Simulation summary

SrScAsO [Pmc2_1, #26] by DFT (r2SCAN) => calculated rate of change of the minimum vertical gap with the natural logarithm of volume -1.14 eV, bulk modulus B 49.0 GPa
aluminum neptunium oxide (Al2Np2O5) [P4/mmm, #123] by r2SCAN+U => per-atom electron population of the occupied O(2p) states 5.0, oxygen 2p band centre (filled states only, valence band top at zero) -6.05 eV
scandium niobium boride (ScNbB3) [Cmcm, #63] by DFT (r2SCAN) => cell volume per atom 11 Å3/atom
LiCu2Se2 [P-3m1] by DFT (r2SCAN) => DOS at E_F 0.65 per eV per atom
La3Ru2Au intermetallic [P4/mmm, #123] by DFT (r2SCAN) => bare conduction-electron plasma energy E_p 3.68 eV, lowest plasmon energy 11.26 eV, total solar absorptance of an opaque surface 41 %, T_vis of a 10 nm film 19 %, hyperbolic spectral bandwidth Δ(ħω) 0.00 eV, average interband dielectric loss factor ε″ over the 800–2500 nm band 39
C16H18O3 [P2_1, #4] by r2SCAN+rVV10 => density-of-states mass of conduction electrons 4.1 m_e, CB effective density of states at 300 K 2.1e+20 cm^-3, energy difference between the first and second conduction bands 0.01 eV, m_h 6.4 m_e, valence-band density-of-states effective mass 9.7 m_e, valence-band effective DOS at 300 K 7.6e+20 cm^-3
Nb3AuGa intermetallic [P2_13, #198] by DFT (r2SCAN) => CIELAB lightness L* 82, CIE 1976 a* coordinate -1, b* coordinate in CIELAB colour space 3, colour coordinate C* (CIELAB) 3
CoNi2Ga4 intermetallic [I4/mmm, #139] by DFT (r2SCAN) => DOS at E_F 0.40 per eV per atom
platinum gold tin germanide (PtAu2Sn2Ge2) [C2/m, #12] by DFT (r2SCAN) => bulk modulus 93 GPa
calcium nickel oxide (CaNi4O8) [R-3m, #166] by r2SCAN+U => conduction-band effective mass 2.30 m_e
chromium metaphosphate [P-6c2, #188] by r2SCAN+U => formation enthalpy -2.4 eV/atom
ordered Na2Ba0.25Sr0.75 [P3m1, #156] by DFT (r2SCAN) => unscreened plasma frequency 3.11 eV, Fermi velocity v_F (rms) 4.72 ×10⁵ m/s, ρ·λ 26.2 ×10⁻¹⁶ Ω m², minimum unscreened plasma frequency 2.37 eV, plasma frequency along the direction where it is highest 3.42 eV, ρλ product along the best axis 21.9 ×10⁻¹⁶ Ω m²
V3NiIr2 intermetallic [Cmmm, #65] by DFT (r2SCAN) => nearest-neighbour V–Ir distance 2.59 Å, nearest-neighbour V–Ni distance 2.59 Å
Ca2Pd5Ga4 intermetallic [Fmmm, #69] by DFT (r2SCAN) => bare conduction-electron plasma energy E_p 3.80 eV, minimum principal-axis bare plasma energy ħω_p,min 2.86 eV, lowest plasmon energy 11.83 eV, −ε′/ε″ (633 nm) 0.63, total solar absorptance of an opaque surface 38 %, T_vis of a 10 nm film 38 %
W3Ge [Pm-3n] by DFT (r2SCAN) => volume-normalized absorption cross section of a small nanosphere in water (400–700 nm) 7.7 μm²/μm³, volume-normalized absorption cross section of a small nanosphere in water (700–1350 nm) 5.9 μm²/μm³
yttrium uranium oxide (Y6UO12) [R-3, #148] by DFT (r2SCAN) => E_hull 0.0 meV atom⁻¹, E_coh 7.22 eV/atom, density ρ 5.98 g/cc, DFT+SOC formation energy -3.848 eV/atom
Dy(IO3)3·2H2O [P-1, #2] by r2SCAN+rVV10 shifted to the HSE06 gap => RI at 589 nm (vibration direction 13° from b) 1.94, index of refraction at 41° to the a-axis for a wavelength of 589 nm 1.97, refractive index at 9° from [001] at a wavelength of 589 nm 2.01
Ag2Ga2GeO6 [C2/m] by DFT (r2SCAN) => E_hull 53 meV atom⁻¹, E_coh 4.42 eV/atom, density ρ 6.26 g/cc
strontium bismuth niobium oxide (Sr2BiNbO6) [Pn-3, #201] by r2SCAN shifted to the HSE06 gap + SOC => n(0) 2.27, ion-clamped dielectric constant 5.16, optical constant n at 589 nm 2.40, optical absorption edge at 1 μm⁻¹ (direct transitions only) 2.82 eV, calculated blueshift of the absorption onset from the bandgap 0.12 eV, optical absorption edge at 10 μm⁻¹ (direct transitions only) 3.29 eV
UI2F [R3m, #160] by r2SCAN+rVV10 => valence-band effective DOS at 300 K 5.2e+20 cm^-3, splitting between the top valence band and the next same-spin band 0.05 eV, energy spacing ΔE between the α- and β-spin valence-band tops 2.14 eV
Sr2GaSn intermetallic [P2_1/m, #11] by DFT (r2SCAN) => average interband dielectric loss factor ε″ over the 800–2500 nm band 9.0
calcium titanium fluoride (CaTiF5) [P2_1/c, #14] by r2SCAN+U => density-of-states mass of conduction electrons 17 m_e, CB effective density of states at 300 K 1.7e+21 cm^-3, spacing of the two lowest conduction bands in the spin channel of the CBM 0.00 eV, absolute energy difference between the majority- and minority-spin conduction band edges 0.67 eV, m_h 20 m_e, valence-band density-of-states effective mass 14 m_e
CaMg4Rh2 [P42/mnm] by DFT (r2SCAN) => Ca 3d partial density of states at the Fermi level per eV per Ca atom 0.22, Rh 4d partial density of states at the Fermi level per eV per Rh atom 0.32
Nb11W5 intermetallic [Pm-3m, #221] by DFT (r2SCAN) => average QTAIM charge of Nb 0.41 e, average QTAIM charge of W -0.90 e